Computed values

Task: estimate the optB86b-vdW on r2SCAN geometries result for tin impurity atoms dissolved in hafnium nitride (HfN) in Fm-3m, #225 (element-rich limits at μ<sub>i</sub> = μ<sub>i</sub>(pure element) or where a vacancy formation energy reaches zero, other compounds neglected) (remark: not checked against measurements).
Answer: equilibrium activation energy for diffusion by the interstitial mechanism, relative to its most stable site (Hf-rich limit) 10.03 eV and equilibrium activation energy for diffusion by the interstitial mechanism, relative to its most stable site (N-rich limit) 11.69 eV